{"formula": "monoclinic PrSc3(BO3)4", "xc": "r2SCAN", "hole effective mass along [010] [m_0]": 1.9, "m_h at 7° to [100] [m_0]": 3.6, "hole effective mass at 7° from the normal to the ab plane [m_0]": 10}
{"formula": "Cu6Ga", "sg": "R-3", "xc": "r2SCAN", "interband contribution to ε_2 at 3 eV": 6.1, "interband contribution to ε_2 at 5 eV": 7.8}
{"formula": "CsLaO2", "sg": "R-3m", "xc": "r2SCAN + SOC", "energy separation between the VBM and the split-off band [eV]": 0.24, "spin splitting of the valence band [meV]": 0.00, "linear-in-k valence-band spin-splitting parameter [eV Å]": 0.00, "energy separation of the spin-split conduction bands [meV]": 0.00, "spin-splitting parameter α of the conduction band [eV Å]": 0.00}
{"formula": "LiCa2InGe2", "sg": "Pnma", "xc": "r2SCAN", "modulus of rigidity [GPa]": 42.3, "tensile modulus [GPa]": 98.3, "negative ratio of transverse to axial strain": 0.16, "ρ [g/cm^3]": 4.28, "modulus of hydrostatic compression [GPa]": 48.2, "A^U": 0.07}
{"formula": "Fr2PuO3", "sg": "Cmc21", "xc": "r2SCAN+rVV10", "total magnetic moment per atom [μ_B/atom]": 0.0}
{"formula": "CaCrO3", "sg": "Pnma", "xc": "r2SCAN+U", "mean Bader effective charge Q_B of Ca [e]": 1.60, "mean Bader effective charge Q_B of Cr [e]": 2.08, "mean Bader effective charge Q_B of O [e]": -1.23}
{"formula": "Ca2NbIr3", "sg": "P63/mmc", "xc": "r2SCAN", "computed E_g^SOC [eV]": 0.00}
{"formula": "AmOCl", "sg": "P4/nmm", "xc": "HSE06", "computed direct gap E_g^dir [eV]": 2.26}